Simulation summary

At the HISS level, O_i defect in amorphous In-Ga-Zn oxide, cation ratio In:Ga:Zn = 1:3:2 (at a site where it rests at charge 0 as a peroxide ion, with O bonded to Ga at 1.87 Å, Zn at 2.03 Å, and O bonded to Zn at 2.13 Å, In at 2.20 Å, Fermi level at the conduction band minimum, against ½O2) (remark: a learned potential made the glass; not checked against measurements, and a related check on crystals missed; one site in one model; includes a lasting rearrangement of the glass) shows a ΔE_f (charge 0) of 0.86 eV.

At the PBE0-D3(BJ)//ωB97X-D3(BJ) level, the gas-phase dissociative electron attachment e⁻ + ZnH(tBu) → Zn(tBu) + H⁻ (remark: not checked against measurements) shows a thermochemical threshold at 0 K of 2.43 eV.